First-principles data

Sn knocked out of Ge at −2% strain | VASP (LDA) | threshold energy for atomic displacement: 12.3 eV | recombination barrier: 1.26 eV | relaxation volume of the pair: -9.67 Å3